DFT results

Q: What does DFT-PBEsol give for a substitutional Cd impurity at the Ti site in Ti4O5 (space group I4/m) (doped with 6.25% cadmium)?
A: The density of states within about 0.4 eV of the Fermi level is 0.406 states/eV per atom.

Q: What does LDA+U give for a (110) slab of Sr2V2O7 (space group C2/m) (5.9 Å thick)?
A: The ionization energy is 6.1 eV.

Q: What does DFT-r2SCAN give for a substitutional In impurity at the Al site in Y4AlS3 (space group Cmmm) (sublattice concentration 1/4)?
A: The substitution energy is -0.2 eV.

Q: What does DFT-r2SCAN give for a (010) slab of ZrGe (space group Cmcm) (5.0 Å thick)?
A: The density of states within about 0.2 eV of the Fermi level is 0.459 states/eV per atom.

Q: What does DFT-PBEsol give for a substitutional Cd impurity at the Zn site in Sc3ZnN2 (space group P6_3/mmc) (sublattice concentration 1/8)?
A: The density of states within about 0.4 eV of the Fermi level is 0.514 states/eV per atom.

Task: estimate the DFT-r2SCAN result for a substitutional Hf impurity at the Au site (next to 10 Au and 2 Sn) in zeta′-Au5Sn (sublattice concentration 1/20) (remark: doubtful).
Answer: substitution energy -1.3 eV

Q: What does DFT-PBEsol give for a (10-10) slab of SrAgIn (space group P-62m) (6.7 Å thick)?
A: The work function is 2.6 eV.

Task: estimate the DFT-PBEsol result for MgLaIrGe2 (space group I-4m2).
Answer: volume 19 Å³/atom

Q: What does G0W0+BSE give for GeSiO4 (space group Pmmm)?
A: The refractive index at 589 nm with excitons is 1.791.

Task: estimate the DFT-r2SCAN result for a (100) slab of Sc4Ru3Co (space group I4/mmm) (8.9 Å thick).
Answer: work function 4.0 eV

Q: What does MACE-MPA-0 (machine-learned potential) give for BaCaAsP (space group P3m1)?
A: The elastic Debye temperature is 258.6 K.

Task: estimate the PET-MAD-S 1.6 (machine-learned potential) result for a neutral Si monovacancy (next to 6 Ti and 3 Zr) in ZrTiSi (space group P31m) (pure-element reservoirs, 27-atom supercell).
Answer: formation energy 3.5 eV

Q: What does DFT-PBEsol give for a substitutional Sn impurity at the P site (site 2 of 2) in Al7P4As3 (space group C2) (sublattice concentration 1/8) (remark: doubtful: it relaxed to a cell whose proportions differ from the given one's by over 8%)?
A: The calculated widest gap near the Fermi level is 0.756 eV and the calculated gap between filled and empty levels is 0.000 eV.

Q: What does DFT-HSE06 give for a (100) slab of Ti7Nb3 (film thickness ~13 Å, plane indexed on the ordered lattice)?
A: The work function is 3.8 eV.

Q: What does DFT-PBEsol give for a substitutional Br impurity at the S site (site 1 of 2) in Cs2Ni3S4 (space group P6_3/mmc) (sublattice concentration 1/16) (remark: doubtful: the moment doesn't fit the electron count, so bands are partly filled on this k-mesh)?
A: The net spin moment of the cell is 0.888 μB and the largest spin moment on one atom is 0.188 μB.

Q: What does PBEsol+DMFT give for a (10-10) slab of LaVN2 (space group P3_121) (6.4 Å thick)?
A: The largest lasting moment of a d shell in the paramagnet is 0.678 μB and the largest instantaneous moment of a d shell is 1.776 μB.

Q: What does DFT-r2SCAN give for a (11-20) slab of Ir7Rh2 (space group P-31m) (7.0 Å thick)?
A: The calculated band gap is 0.0 eV.

Task: estimate the vdW-DF2 result for WRhPt (space group I4mm).
Answer: density of states within about 0.2 eV of the Fermi level 0.773 states/eV per atom and mean Fermi velocity 5.017 10⁵ m/s

Task: estimate the DFT-PBEsol result for a neutral S antisite on the Ag site in AgMnTiS4 (space group Imma) (pure-element reservoirs, 28-atom supercell).
Answer: formation energy 0.5 eV

Q: What does DFT-r2SCAN give for the (100) surface of alpha-Sr2VO4 (space group I4/mmm) (3.8 Å film)?
A: The net magnetic moment is 0.1 μB/atom.

Task: estimate the DFT-HSE06 result for a neutral Cs monovacancy (site 3 of 3) in Cs3RbS2 (space group P-4m2) (24-site supercell).
Answer: calculated widest gap near the Fermi level 2.554 eV, net spin moment of the cell 1 μB and largest spin moment on one atom 0.149 μB

Measurements on SnSe2 (P-3m1) find a band gap of 1.0 eV.
Task: estimate the HISS result for 1T-SnSe2 (space group P-3m1).
Answer: calculated band gap 1.5 eV

Task: estimate the DFT-PBEsol result for a (100) slab of KInSe (space group Cmcm) (12.1 Å thick).
Answer: surface energy 0.6 J/m2

Q: What does DFT-r2SCAN give for a neutral C monovacancy (next to 6 Sc) in Sc3BC3 (space group P4/mmm) (pure-element reservoirs, 28-atom supercell)?
A: The formation energy is 1.0 eV.